Computed values

At the r2SCAN ΔSCF on r2SCAN+rVV10 geometries level, a surface O atom (bonded to H and Zn, and to Sn of the adsorbate; 0.7 Å above the adsorbate-free surface's top heavy atom) beside the adsorbed product of the step O-Sn(OMe)3* + H2O → O-Sn(OH)(OMe)2* + MeOH (earlier: Sn(OMe)4 monomer binds at O-H and loses OMe as MeOH) on hydroxyl-terminated wurtzite ZnO(0001) with bridging OH at a surface density of 5.6 nm⁻² (coverage 0.92 per nm²) (remark: its lab check passed, but had no case like this; the slab has an unscreened polarization field; the product may have lower forms) shows a relaxation contribution to the O 1s chemical shift with respect to the substrate peak of 1.11 eV.